{"formula": "oxygen-vacancy–fluorine complex near the interface of SiO₂-capped polar Al₀.₂₅Ga₀.₇₅N", "case": "within amorphous SiO₂, 1.0 Å from interface 1 (Al₀.₂₅Ga₀.₇₅N (0001), metal face, against SiO₂)", "xc": "HSE06", "remark": "one site in one model; a metastable level; this method missed its lab check", "Et − Ev (+1/0), Al₀.₂₅Ga₀.₇₅N [eV]": 3.72, "Et − Ev (0/-1), Al₀.₂₅Ga₀.₇₅N [eV]": 3.31}